DFT results

## Ag5AsBr2 (space group R-3m), at a pressure of 1 GPa
r2SCAN results
density of states N(E) averaged over approximately E_F ± 0.2 eV: 0.175 states/eV per atom

## NbWO4 (space group Cmmm), +1.6% uniaxial deformation along [010], cell otherwise fixed
PBEsol results
density of states N(E) averaged over approximately E_F ± 0.2 eV: 0.484 states/eV per atom
strain energy: 4.955 meV/atom
uniaxial stress (+ tensile, − compressive): 9.143 GPa

## Ti3W3Ir2 (space group Pmm2), (001) plane strained biaxially by +2.4%, remaining dimensions unchanged
PBEsol results
density of states N(E) averaged over approximately E_F ± 0.2 eV: 0.651 states/eV per atom
strain energy: 32.13 meV/atom
half-trace of the in-plane stress tensor (compression negative): 13.66 GPa

## CuCdGaO3 (space group P3m1), at 8 GPa
PBEsol results
density of states N(E) averaged over approximately E_F ± 0.2 eV: 0.567 states/eV per atom

## PdPtSn8 (space group C222), under uniaxial strain of +3% in the [100] direction
PBEsol results
remark: doubtful
density of states N(E) averaged over approximately E_F ± 0.2 eV: 0.397 states/eV per atom
strain energy: 5.595 meV/atom

## 4H-silver, starting from the P63/mmc structure
PBE results
density of states N(E) averaged over approximately E_F ± 0.2 eV: 0.263 states/eV per atom

## NbMo (space group R-3m)
r2SCAN results
density of states N(E) averaged over approximately E_F ± 0.2 eV: 0.829 states/eV per atom
average band velocity magnitude at E_F: 6.115 10⁵ m/s
ΔE relative to Cmm2: 338.1 meV/atom

## LiAu3 (space group I4/mmm)
PBE+D3(BJ) results
density of states N(E) averaged over approximately E_F ± 0.2 eV: 0.222 states/eV per atom
average band velocity magnitude at E_F: 11.11 10⁵ m/s